gas-phase dissociation InH2(NHMe) → InH2 + NHMe by B2GP-PLYP-D3(BJ)//ωB97X-D3(BJ) (remark: not checked against measurements) -> bond dissociation energy at 0 K 3.00 eV
initially bare Ni(100), after adsorbing 16.7 N per nm², reaction 1/2 N2(g) → N(surface), 0.96 nm² cell by rev-vdW-DF2//r2SCAN+rVV10 (remark: r2SCAN+rVV10 missed its lab check; a rebuilt layer, which a real surface needn't reach; its electronic state is in doubt) -> mean reaction energy (from zero up to this coverage) -0.36 eV, mean reaction energy (from 12.5 per nm² up to this coverage) 0.11 eV
W(110)–monoclinic HfO2(010)–W(110) junction with O added at an areal density of 5.6 nm⁻², W vacancy (in the electrode's outer plane; nearest its centre are O at 2.0 Å, W at 2.6 Å and W at 2.6 Å) in a stack by PBEsol on r2SCAN geometries (remark: atoms' shifts narrowly missed their lab check; one small model of the interface) -> initial-state W 4f binding-energy shift caused by the defect (one atom 3.0 Å from the defect's centre, the lower in value of 2 sorts there) -0.09 eV, initial-state W 4f binding-energy shift caused by the defect (one atom 3.0 Å from the defect's centre, the higher in value of 2 sorts there) 0.07 eV, initial-state W 4f binding-energy shift caused by the defect (one atom 3.1 Å from the defect's centre) -0.11 eV, initial-state W 4f binding-energy shift caused by the defect (one atom 3.2 Å from the defect's centre, the lower in value of 2 sorts there) 0.04 eV, initial-state W 4f binding-energy shift caused by the defect (one atom 3.2 Å from the defect's centre, the higher in value of 2 sorts there) 0.13 eV, initial-state Hf 4f binding-energy shift caused by the defect (one atom 3.2 Å from the defect's centre) 0.21 eV
N loss from CH3N* to give CH3* and N* on the Si-terminated (10-11) facet of hexagonal-phase MoSi2 by harmonic transition-state theory on optB88-vdW//rev-vdW-DF2 (remark: the same calculation in rev-vdW-DF2 missed its lab check on barriers) -> log10 of the forward rate constant in s⁻¹ (200 °C) -8.1, log10 of the forward rate constant in s⁻¹ (300 °C) -4.3, log10 of the forward rate constant in s⁻¹ (400 °C) -1.6, log10 of the backward rate constant in s⁻¹ (300 °C, per site at unit coverages) -4.4